According to WC, CaCuO₆RuSr (space group R3, No. 146) (remark: doubtful: it includes the strain energy of another functional's geometry) has an energy of mixing ΔE_mix (reference states: Ca₂RuCuO₆ and Sr₂RuCuO₆, both in space group R3) of 8.306 meV/atom.